crystal	symmetry	system	theory	κL along a in a single 100 nm grain [W/(m K)]	κL along b in a single 100 nm grain [W/(m K)]	lattice thermal conductivity κL of an individual 100 nm crystallite along the c axis [W/(m K)]
Sr4ZrN4	P-1	300 K	DFT (r2SCAN)	2.1	2.1	2.1